Simulation summary

* bare Pd(111) slab, C atom (bonded to 3 H and C; one of 2 alike) of intact adsorbed acetylacetone (enol), coverage 0.95 per nm²: r2SCAN on r2SCAN+rVV10 geometries Bader charge of C (ground state) -0.02 e, Bader charge of C (with the core hole, counting its charge) -1.12 e, adsorbate's gain of Bader electrons with the core hole (which overstates the charge transfer) 0.56, range of the initial-state C 1s shifts over the like atoms (highest less lowest) 0.19 eV
* α-cristobalite SiO2(101) with 4.9 Q³ silanols/nm², C atom (in CHFeO2; bonded to H and 2 O) of the adsorbed product of the step O-Fe(C5H5)* + HCOOH → O-Fe(O2CH)* + CpH (earlier: FeCp2 binds at O-H and loses Cp as CpH), coverage 0.61 per nm²: r2SCAN on r2SCAN+rVV10 geometries (remark: the product may have lower forms) Bader charge of C (ground state) 1.67 e, local spin moment of C (ground state) 0.01 μB